Computed values

DFT (r2SCAN) run on (100) orthorhombic NaCaNi₂Ti₈N₁₂ surface (#51) finished: work function = 2.9 eV
DFT (r2SCAN) run on (112̄3) rhombohedral Fe₈Si surface (#148) finished: work function = 3.9 eV
DFT (r2SCAN) run on (100) tetragonal PtCrO₄ surface (#109) finished: work function = 6.6 eV
DFT (PBEsol) run on (103) tetragonal YFe₂Al₂C surface (#123), without spin polarization finished: work function = 4.0 eV
DFT (r2SCAN) run on (210) tetragonal MoN₉ surface (#87) finished: work function = 4.2 eV
DFT (r2SCAN) run on Ba2Ni17 (R-3m), (10-11) surface finished: work function = 3.0 eV
DFT (r2SCAN) run on CuMnS4 (P21/c), (010) surface finished: work function = 5.1 eV
DFT (PBEsol) run on (211) tetragonal Co₂Be surface (#140) finished: work function = 4.9 eV
DFT (r2SCAN) run on (110) tetragonal Mn₂PdGa₈ surface (#123) finished: work function = 4.0 eV
DFT (r2SCAN) run on HgCd2 (I4/mmm), (110) surface finished: work function = 3.9 eV
DFT (r2SCAN) run on (112̄3) hexagonal ZrB₂P₂ surface (#187) finished: work function = 4.7 eV
DFT (r2SCAN) run on (101̄1) rhombohedral IrTeO₆ surface (#148) finished: work function = 5.8 eV